First-principles data

r2SCAN+rVV10 gives Pca2₁ HfO$_2$ with Ca on 3.12% and Ta on 6.25% of the cation sites (all stresses relaxed to zero, one SQS model Hf$_{29}$Ta$_2$CaO$_{64}$, homogeneous (not domain-wall) switching with polar and spacer layers swapped) (remark: not checked against measurements) an energy difference between the reversed and initial states at fixed dopant positions of -0.1 meV per formula unit and a spontaneous polarization P$_s$ (half the switched charge along c) of 54.2 μC/cm².
r2SCAN+rVV10 predicts that polar orthorhombic (Pca21) ZrO2 with S on 1.56% of the anion sites (stress-free, Zr32O63S cell, uniform polarization reversal through the tetragonal structure) (remark: not checked against measurements) has an energy difference between the reversed and initial states at fixed dopant positions of 0.1 meV per formula unit and a spontaneous polarization P$_s$ (half the switched charge along c) of 56.1 μC/cm².
r2SCAN+rVV10 gives Pca2₁ HfO$_2$ with Ba on 6.25% and W on 6.25% of the cation sites (all stresses relaxed to zero, one SQS model Hf$_{28}$Ba$_2$W$_2$O$_{64}$, homogeneous (not domain-wall) switching with polar and spacer layers swapped) (remark: not checked against measurements) an energy difference between the reversed and initial states at fixed dopant positions of -10.5 meV per formula unit and a spontaneous polarization P$_s$ (half the switched charge along c) of 51.5 μC/cm².
DFT (PBEsol) gives Pca2₁ Hf$_{0.5}$Zr$_{0.5}$O$_2$ with Y on 3.12% and P on 3.12% of the cation sites (all stresses relaxed to zero, one SQS model Hf$_{15}$Zr$_{15}$YPO$_{64}$, homogeneous (not domain-wall) switching with polar and spacer layers swapped) (remark: not checked against measurements) an energy difference between the reversed and initial states at fixed dopant positions of 26.5 meV per formula unit and a spontaneous polarization P$_s$ (half the switched charge along c) of 48.7 μC/cm².
r2SCAN+rVV10 gives polar orthorhombic (Pca21) ZrO2 with In on 6.25% of the cation sites and compensating vacancies on 1.56% of the O sites ((111) film at +2% biaxial strain, one quasi-random Zr30In2O63 cell, uniform polarization reversal through the tetragonal structure) (remark: not checked against measurements) an energy difference between the reversed and initial states at fixed dopant positions of -4.1 meV per formula unit, a spontaneous polarization P$_s$ (half the switched charge along c) of 44.2 μC/cm² and a spontaneous polarization along the film normal of 25.2 μC/cm².
DFT (r2SCAN) gives polar orthorhombic (Pca21) HfO2 with Y on 6.25% of the cation sites and Nb on 6.25% of the cation sites ((001) film at +2% biaxial strain, one quasi-random Hf28Y2Nb2O64 cell, uniform polarization reversal through the tetragonal structure) (remark: not checked against measurements; the tetragonal structure is no minimum here, so the path may pass by others) an energy difference between the reversed and initial states at fixed dopant positions of -2.9 meV per formula unit and a spontaneous polarization P$_s$ (half the switched charge along c) of 42.1 μC/cm².
DFT (PBEsol) predicts that Pca2₁ ZrO$_2$ with Ca on 3.12% and Nb on 6.25% of the cation sites (zero external stress, single Zr$_{29}$Nb$_2$CaO$_{64}$ SQS cell, concerted ferroelectric switching via tetragonal geometry) (remark: not checked against measurements) has an energy difference between the reversed and initial states at fixed dopant positions of -2.9 meV per formula unit and a spontaneous polarization P$_s$ (half the switched charge along c) of 54.6 μC/cm².
r2SCAN+rVV10 predicts that o-ZrO$_2$ (Pca2₁, polar) with 3.12% of O sites vacant and uncompensated ((001)-oriented film under +2% in-plane biaxial strain, Zr$_{32}$O$_{62}$ cell, homogeneous switching through the tetragonal structure) (remark: not checked against measurements; an electronic state is unsure; the tetragonal structure is distorted) has an energy difference between the reversed and initial states at fixed dopant positions of 0.1 meV per formula unit and a spontaneous polarization P$_s$ (half the switched charge along c) of 48.8 μC/cm².
DFT (r2SCAN) predicts that HfO$_2$ in the polar orthorhombic Pca2_1 structure with La replacing 3.12% and Y replacing 3.12% of the cations, charge-balanced by vacancies on 1.56% of the O sites (all stresses relaxed to zero, one SQS model Hf$_{30}$LaYO$_{63}$, homogeneous (not domain-wall) switching with polar and spacer layers swapped) (remark: not checked against measurements) has an energy difference between the reversed and initial states at fixed dopant positions of 16.4 meV per formula unit and a spontaneous polarization P$_s$ (half the switched charge along c) of 46.4 μC/cm².
DFT (r2SCAN) gives Pca2₁ HfO$_2$ with Sc on 6.25% and V on 6.25% of the cation sites (all stresses relaxed to zero, one SQS model Hf$_{28}$Sc$_2$V$_2$O$_{64}$, homogeneous (not domain-wall) switching with polar and spacer layers swapped) (remark: not checked against measurements) an energy difference between the reversed and initial states at fixed dopant positions of -4.2 meV per formula unit and a spontaneous polarization P$_s$ (half the switched charge along c) of 41.5 μC/cm².
r2SCAN+rVV10 gives polar orthorhombic (Pca21) HfO$_2$ with La on 3.12% of the cation sites and H on 1.56% of the anion sites (all stresses relaxed to zero, one SQS model Hf$_{31}$LaO$_{63}$H, homogeneous (not domain-wall) switching with polar and spacer layers swapped) (remark: not checked against measurements) an energy difference between the reversed and initial states at fixed dopant positions of 15.6 meV per formula unit and a spontaneous polarization P$_s$ (half the switched charge along c) of 52.2 μC/cm².
DFT (r2SCAN) gives ZrO$_2$ (polar orthorhombic Pca2₁) doped with Nd on 6.25% of the cation sublattice and charge-balanced by vacancies on 1.56% of O sites (+2% biaxially strained (001) film, disorder represented by a single Zr$_{30}$Nd$_2$O$_{63}$ SQS, concerted polarization flip along the tetragonal pathway) (remark: not checked against measurements; the tetragonal structure is distorted) an energy difference between the reversed and initial states at fixed dopant positions of 24.7 meV per formula unit and a spontaneous polarization P$_s$ (half the switched charge along c) of 35.8 μC/cm².
r2SCAN+rVV10 predicts that polar orthorhombic (Pca21) HfO2 with Mg on 6.25% of the cation sites and compensating vacancies on 3.12% of the O sites ((111) film at 0% biaxial strain, one quasi-random Hf30Mg2O62 cell, uniform polarization reversal with the polar and spacer layers swapping roles) (remark: not checked against measurements) has an energy difference between the reversed and initial states at fixed dopant positions of 37.5 meV per formula unit, a spontaneous polarization P$_s$ (half the switched charge along c) of 46.5 μC/cm² and a spontaneous polarization along the film normal of 27.1 μC/cm².
DFT (LDA) predicts that wurtzite AlN co-doped with Sr (12.5% of cation sites) and Hf (12.5% of cation sites) (σ = 0, Al$_{36}$Sr$_6$Hf$_6$N$_{48}$ SQS (one configuration), homogeneous P reversal, wurtzite → h-BN-like → inverted wurtzite) (remark: not checked against measurements) has an energy difference between the reversed and initial states at fixed dopant positions of -14.8 meV per formula unit and a spontaneous polarization P$_s$ (half the switched charge along c) of 118.9 μC/cm².
r2SCAN+rVV10 gives Pca2₁ HfO$_2$ with Mg on 3.12% and Nb on 6.25% of the cation sites (all stresses relaxed to zero, one SQS model Hf$_{29}$Nb$_2$MgO$_{64}$, homogeneous (not domain-wall) switching with polar and spacer layers swapped) (remark: not checked against measurements) an energy difference between the reversed and initial states at fixed dopant positions of -1.7 meV per formula unit and a spontaneous polarization P$_s$ (half the switched charge along c) of 54.2 μC/cm².